Calculations on RuNiCu4Al6 (P2/m) with PBEsol yield an energy of formation of -0.26 eV/atom.
With r2SCAN, we obtain for ordered Si0.5Sn0.5 (P63mc, no. 186) (remark: doubtful: it includes the strain energy of another functional's geometry) an energy of formation of 0.16 eV/atom.
Calculations on SrMn2As2 (P-3m1, no. 164) (biaxial ε_∥ = +1%, (0001) plane) with PBEsol (remark: not the ground state) yield a net moment of 1.02 μB/atom.
Calculations on KCl with SevenNet-0+D3(BJ) (machine-learned potential) yield a longitudinal speed of sound in a polycrystal of 4.267 km/s, a transverse speed of sound in a polycrystal of 2.396 km/s and an elastic Debye temperature of 253.3 K. Measurements on it find a longitudinal speed of sound of 3.946 km/s (rock salt, 298 K, Hill average from single-crystal elastic constants, ultrasonic pulse), a transverse speed of sound of 2.18 km/s (sylvite, isotropic polycrystalline average) and a Debye temperature of 233 K (calorimetric, near 0 K, from T^3 law).
Calculations on Ga3P2As (I-4m2, no. 119) (using the In3P2As cell parameters) with GFN1-xTB (tight binding) yield a shear modulus (Hill average) of 26.06 GPa, a Young's modulus (Hill average) of 59.69 GPa, an elastic constant C11 of 64.89 GPa, an elastic constant C12 of 6.69 GPa, an elastic constant C13 of 12.63 GPa and an elastic constant C33 of 58.44 GPa.
With PBE0, we obtain for Ba2TiSnO6 (P4/mmm, no. 123) (biaxial ε_∥ = +2%, (110) plane) a calculated smallest direct gap of 4.848 eV.
With r2SCAN, we obtain for VNbO4 (P21/c, no. 14) (ferromagnetic) a density of states within about 0.4 eV of the Fermi level of 0.217 states/eV per atom, a spin polarisation near the Fermi level of 88.94 % and a largest spin moment on one atom of 1.776 μB.
With MACE-MPA-0 (machine-learned potential), we obtain for TiTaVSi6 (P2) (-1% biaxial strain in the (001) plane) an energy relative to the unstrained cell of 4.322 meV/atom and a mean in-plane stress, positive in tension of -5.113 GPa.
With r2SCAN, we obtain for ZnAl2O4 (Fd-3m, no. 227) (using the ZnGa2O4 cell parameters) a shear modulus (Hill average) of 98.33 GPa, a Young's modulus (Hill average) of 239.6 GPa, an elastic constant C11 of 224.5 GPa, an elastic constant C12 of 100.3 GPa and an elastic constant C44 of 133.8 GPa. In experiments on unstrained ZnAl2O4 (gahnite, Fd-3m), the shear modulus is 95.1 GPa (Voigt-Reuss-Hill average, Brillouin scattering). In experiments on unstrained ZnAl2O4 (spinel, Fd-3m), the Young's modulus is 242 GPa (ceramic, fully dense), the C11 is 295 GPa (single crystal, 298 K, Brillouin scattering), the C12 is 163 GPa (single crystal, 298 K, Brillouin scattering) and the C44 is 139 GPa (single crystal, 298 K, Brillouin scattering).
Calculations on CoNiZnSn (P4mm, no. 99) with PBE yield a volume of 13.9 Å³/atom.
Calculations on TiVSi4 (F222, no. 22) (biaxial ε_∥ = +1%, (100) plane) with AM05 yield a calculated band gap of 0.00 eV.
Calculations on BiAlO3 (R3m, no. 160) (pressurized to 2.5 GPa) with HSE06@PBE yield a calculated band gap of 3.95 eV.